First-principles data

The band of the antisymmetric C-H stretch of CH3 bonded to C (2 modes per cell) at the reacting site before the step Et* + H* → C2H6 (earlier: C2H6 dissociates at a bond to H) on adsorbate-free Ru(0001) (lateral cell size 1.0 nm²) was studied in r²SCAN+rVV10 (remark: such values missed their lab check in r2SCAN+rVV10), where its harmonic frequency ω of the band's lowest-frequency mode equals 3074 1/cm and its harmonic wave number of the uppermost mode in the band equals 3108 1/cm.
The band of the Ge-O stretch of OH bonded to Ge (2 modes per cell) at the reacting site before the step O-H* + Hf(NMe2)4 → O-Hf(NMe2)3* + HNMe2 on germanium (100)-(2×1) surface with one OH group and one hydrogen atom per dimer and the groups lined up on one side of the row (lateral cell size 1.3 nm²) was studied in r²SCAN+rVV10, where its harmonic frequency ω of the band's lowest-frequency mode equals 642 1/cm and its harmonic wave number of the uppermost mode in the band equals 652 1/cm.
The band of the antisymmetric Mo-O stretch of O bonded to In and Mo (2 modes per cell) at the reacting site after the step O-H* + MoO2Cl2 → O-MoO2Cl* + HCl on hydroxylated bixbyite In2O3(111) slab carrying 3.4 bridge-bonded OH per nm² (lateral cell size 1.8 nm²) was studied in r²SCAN+rVV10 (remark: such values missed their lab check in r2SCAN+rVV10; the product may have lower forms), where its harmonic frequency ω of the band's lowest-frequency mode equals 894 1/cm, its harmonic wave number of the uppermost mode in the band equals 907 1/cm, its ω_harm for an E-field along the surface normal equals 907 1/cm and its harmonic wavenumber for an electric field parallel to the surface equals 900 1/cm.
The band of the antisymmetric N-H stretch of weakly hydrogen-bonded NH2 bonded to Al (4 modes per cell) at the reacting site after the step N-H* + MoO2Cl2 → N-MoO2Cl* + HCl on AlN(10-10), with one NH2 on each top Al and one H on each top N (0.9 nm² cell) was studied in r²SCAN+rVV10 (remark: the product may have lower forms), where its harmonic frequency ω of the band's lowest-frequency mode equals 3517 1/cm, its harmonic wave number of the uppermost mode in the band equals 3559 1/cm, its ω_harm for an E-field along the surface normal equals 3523 1/cm and its harmonic wavenumber for an electric field parallel to the surface equals 3530 1/cm.